Computed values

| Crystal | Space group | Functional | Result |
|---|---|---|---|
| tetragonal Mo-Pt-Cu compound Mo2Pt9Cu | P4/mmm, No. 123 | DFT (r2SCAN) | nearest-neighbour bond length d(Mo–Pt) 2.69 Å; nearest-neighbour bond length d(Pt–Cu) 2.76 Å; minimum Pt–Pt interatomic distance 2.76 Å |
| monoclinic AgSeO3 | C2/m, No. 12 | r2SCAN+rVV10 | nearest-neighbour bond length d(Se–O) 1.68 Å; nearest-neighbour bond length d(Ag–O) 2.12 Å |
| BaCa2 | Immm | DFT (r2SCAN) | nearest-neighbour bond length d(Ba–Ca) 4.06 Å |
| C15 UOs2 | - | DFT (r2SCAN) | minimum Os–Os interatomic distance 2.66 Å; nearest-neighbour bond length d(U–Os) 3.12 Å |
| tetragonal In2GeTe | I-42d, No. 122 | r2SCAN+rVV10 | nearest-neighbour bond length d(In–Ge) 2.60 Å; nearest-neighbour bond length d(In–Te) 2.93 Å |
| triclinic LiAl(IO3)4 | P-1, No. 2 | r2SCAN+rVV10 | nearest-neighbour bond length d(I–O) 1.80 Å; nearest-neighbour bond length d(Al–O) 1.89 Å; nearest-neighbour bond length d(Li–O) 2.01 Å |
| Y2MgRh5Si2 | P4/mbm | DFT (r2SCAN) | nearest-neighbour bond length d(Rh–Si) 2.37 Å; nearest-neighbour bond length d(Y–Si) 2.80 Å; nearest-neighbour bond length d(Mg–Rh) 2.82 Å |
| trigonal chromium telluride (Cr5Te6) | P-31c, No. 163 | DFT (r2SCAN) | nearest-neighbour bond length d(Cr–Te) 2.79 Å |